4H-SiC, doped with 10^20.23 cm⁻³ Al, grown at 2175 °C with anion share 1 and 10^−1 bar of hydrogen by HSE06 defect energies in mass action (remark: hydrogen from H2 or its compound with the anion, whichever gives it the lower chemical potential) -> log₁₀ of the free-hole density n_h in cm⁻³ 19.26, base-10 logarithm of the equilibrium solubility in cm⁻³ 20.28, supersaturation in energy terms -0.0429 eV
Si, doped with 10^20.2 cm⁻³ Al, grown at 650 °C by VASP (PBEsol with hybrid band edges) -> log₁₀ of the free-hole density n_h in cm⁻³ 19.71, supersaturation in energy terms 0.655 eV
gallium-doped silicon grown at 600 °C with a dopant concentration of 10^20.12 cm⁻³ by our DFT code (r2SCAN) -> log₁₀ of the free-hole density n_h in cm⁻³ 20.12, supersaturation in energy terms 0.270 eV
10^20.3 cm⁻³ Be-doped GaSb from growth at 680 °C and anion share 0.8 by HSE (33% exact exchange) defect energies in mass action -> log₁₀ of the free-hole density n_h in cm⁻³ 20.30, base-10 logarithm of the equilibrium solubility in cm⁻³ 20.18, supersaturation in energy terms 0.0736 eV
ZnTe with 1% ZnSe, doped with 10^19.85 cm⁻³ P and 10^16 cm⁻³ Cl, grown at 475 °C with anion share 0.45 by VASP (PBEsol) -> log₁₀ of the free-hole density n_h in cm⁻³ 19.85, acceptor transition level relative to the VBM 0.0453 eV, base-10 logarithm of the equilibrium solubility in cm⁻³ 19.15, supersaturation in energy terms 0.227 eV
SiC (polytype 4H, dopant Ga, dopant concentration 10^17/cm³, growth temp. 1425 °C, anion share 0.3) by our DFT code (r2SCAN) -> log₁₀ of the free-hole density n_h in cm⁻³ 16.60, base-10 logarithm of the equilibrium solubility in cm⁻³ 18.24, supersaturation in energy terms -0.582 eV
4H-SiC, doped with 10^19.5 cm⁻³ Al, grown at 1600 °C with anion share 1 by our DFT code (r2SCAN) -> log₁₀ of the free-hole density n_h in cm⁻³ 18.75, log10(compensating charge concentration [cm^-3]) 13.52, base-10 logarithm of the equilibrium solubility in cm⁻³ 20.07, supersaturation in energy terms -0.411 eV
10^18.2 cm⁻³ Cd-doped GaSe from growth at 900 °C and anion share 1 by HSE06 defect energies in mass action -> log₁₀ of the free-hole density n_h in cm⁻³ 16.50